MgIn2HfO6 (R3)
functional: r2SCAN
mean atoms-in-molecules (AIM) basin volume for Mg: 4.8 Å³
mean atoms-in-molecules (AIM) basin volume for In: 12.0 Å³
mean atoms-in-molecules (AIM) basin volume for Hf: 10.0 Å³
mean atoms-in-molecules (AIM) basin volume for O: 13.7 Å³

Na2BaSnTe4 (sodium barium tin telluride) (I-42m, No. 121)
functional: r2SCAN+rVV10
mean atoms-in-molecules (AIM) basin volume for Na: 11.0 Å³
mean atoms-in-molecules (AIM) basin volume for Ba: 28.6 Å³
mean atoms-in-molecules (AIM) basin volume for Sn: 23.6 Å³
mean atoms-in-molecules (AIM) basin volume for Te: 48.1 Å³

Tm-Fe-Sn compound TmFe6Sn6 (P6/mmm, No. 191)
functional: r2SCAN
mean atoms-in-molecules (AIM) basin volume for Tm: 15.7 Å³
mean atoms-in-molecules (AIM) basin volume for Fe: 13.6 Å³
mean atoms-in-molecules (AIM) basin volume for Sn: 21.5 Å³

MgNiAl4 (Cmcm)
functional: r2SCAN
mean atoms-in-molecules (AIM) basin volume for Mg: 6.5 Å³
mean atoms-in-molecules (AIM) basin volume for Ni: 29.8 Å³
mean atoms-in-molecules (AIM) basin volume for Al: 15.3 Å³